DFT (r2SCAN) gives tetragonal manganese dihydride [P42/mnm] an average volume per atom of 7.4 Å³/atom.
DFT (r2SCAN) gives tetragonal Y3V2N6 [I4/mmm] an average volume per atom of 12.2 Å³/atom.